Simulation summary

1. V2H (I41/amd), -2% biaxial strain in the (100) plane: GGA-PBE DOS within ~0.4 eV of EF 0.680 states/eV per atom, energy difference ΔE with respect to the unstrained lattice 9.290 meV per atom, direction-averaged in-plane stress σip (positive for tension) -7.602 GPa
2. Ru2PtAg (P3m1), -3% biaxial strain in the (0001) plane: r²SCAN DOS within ~0.4 eV of EF 0.632 states/eV per atom, direction-averaged in-plane stress σip (positive for tension) -18.00 GPa
3. Mn2FeTe3 (R32, rhombohedral), -0.75% biaxial strain in the (0001) plane: r²SCAN DOS within ~0.4 eV of EF 0.695 states/eV per atom, degree of spin polarisation around EF -23.38 %, maximum site-projected spin moment 4.041 Bohr magnetons
4. Pb2Si4C3Ge3 (P3m1), on the lattice of Sn2Si4C3Ge3: PBE+SOC DOS within ~0.4 eV of EF 0.116 states/eV per atom
5. Ru2IrNiSi8 (R3m, rhombohedral), at 10 GPa: GGA-PBE DOS within ~0.4 eV of EF 0.358 states/eV per atom
6. W3VS7Se (P3m1): GGA-PBEsol DOS within ~0.4 eV of EF 0.207 states/eV per atom, degree of spin polarisation around EF -10.70 %, maximum site-projected spin moment 0.330 Bohr magnetons
7. GeBiSbTe4 (C2/m), +1% biaxial strain in the (001) plane: GGA-PBE (remark: doubtful: the average over energy may be far from the value at the Fermi level itself, and can even change the other way) DOS within ~0.4 eV of EF 0.436 states/eV per atom
8. Si3C2Ge (P3m1), at 1.5 GPa: GGA-PBE DOS within ~0.4 eV of EF 0.187 states/eV per atom
9. Ti4Nb2C3N3 (Pm), +1.6% biaxial strain in the (001) plane, other dimensions held: MS2 DOS within ~0.4 eV of EF 0.329 states/eV per atom
10. Si2GeSb4 (P21/m): r²SCAN+rVV10 DOS within ~0.4 eV of EF 0.325 states/eV per atom
11. AlB2Sb3 (P3m1, trigonal): r²SCAN+rVV10 DOS within ~0.4 eV of EF 0.371 states/eV per atom
12. MnFePtNi (Pmmm): GGA-PBEsol DOS within ~0.4 eV of EF 0.914 states/eV per atom, maximum site-projected spin moment 3.096 Bohr magnetons
13. SnSi5C3Ge3 (P3m1, trigonal): SCAN (remark: doubtful) DOS within ~0.4 eV of EF 0.258 states/eV per atom
14. Fe3NiB2 (Cmcm), -2% biaxial strain in the (001) plane: DFT-LDA DOS within ~0.4 eV of EF 0.730 states/eV per atom, degree of spin polarisation around EF -26.47 %, maximum site-projected spin moment 2.110 Bohr magnetons
15. WMoN2 (P6_3/mmc, hexagonal): revTPSS DOS within ~0.4 eV of EF 0.389 states/eV per atom
16. Ge5C7 (P3m1, trigonal), -3% biaxial strain in the (0001) plane, other dimensions held: GFN1-xTB (tight binding) DOS within ~0.4 eV of EF 0.180 states/eV per atom, energy difference ΔE with respect to the unstrained lattice 28.78 meV per atom, direction-averaged in-plane stress σip (positive for tension) -14.35 GPa
17. Ti2CN (Cmmm), +1.5% shear strain between [100] and [010]: GGA-PBEsol DOS within ~0.4 eV of EF 0.307 states/eV per atom
18. Ti3VGe4Si4 (Imm2, orthorhombic), on the lattice of VMo3Ge4Si4: GGA-PBE DOS within ~0.4 eV of EF 0.670 states/eV per atom
19. Si5C7 (Cm, monoclinic): GFN1-xTB (tight binding) DOS within ~0.4 eV of EF 0.118 states/eV per atom
20. nickel, no spin: DFT-LDA (remark: doubtful) DOS within ~0.4 eV of EF 2.055 states/eV per atom
21. Ti4Ni3P8 (P-4m2): GGA-PBE DOS within ~0.4 eV of EF 0.461 states/eV per atom
22. Ru2ZrN3 (P-3m1, trigonal): DFT-LDA DOS within ~0.4 eV of EF 0.647 states/eV per atom
23. HfMn6Sn6 (P6/mmm, hexagonal), no spin: MS2 (remark: doubtful) DOS within ~0.4 eV of EF 1.210 states/eV per atom
24. SnReS3Se (P3m1): DFT-LDA DOS within ~0.4 eV of EF 0.433 states/eV per atom
25. In6PAs3Sb2 (P3m1, trigonal), -2.4% biaxial strain in the (0001) plane: GGA-PBE DOS within ~0.4 eV of EF 0.451 states/eV per atom, direction-averaged in-plane stress σip (positive for tension) -1.951 GPa
26. Ti4RhAl7 (Pmmm, orthorhombic): GGA-PBEsol DOS within ~0.4 eV of EF 0.656 states/eV per atom
27. CoAg2Al (P3m1), no spin: GGA-PBEsol DOS within ~0.4 eV of EF 0.764 states/eV per atom
28. La2TiAl3O9 (Cmmm, orthorhombic), at 3 GPa: GGA-PBEsol DOS within ~0.4 eV of EF 0.172 states/eV per atom, degree of spin polarisation around EF 99.17 %, maximum site-projected spin moment 0.944 Bohr magnetons
29. Ta2Mo2Ge3Si5 (Amm2, orthorhombic): r²SCAN DOS within ~0.4 eV of EF 0.262 states/eV per atom
30. CoNiCuAl3 (Cmcm, orthorhombic), at 6 GPa: r²SCAN+rVV10 DOS within ~0.4 eV of EF 0.451 states/eV per atom
31. scheelite-type potassium perruthenate, +4.5% biaxial strain in the (110) plane, other dimensions held: GGA-PBE (remark: doubtful: the average over energy may be far from the value at the Fermi level itself, and can even change the other way) DOS within ~0.4 eV of EF 0.545 states/eV per atom, degree of spin polarisation around EF 56.57 %
32. MgCo6Sn6 (P6/mmm, hexagonal): r²SCAN DOS within ~0.4 eV of EF 0.638 states/eV per atom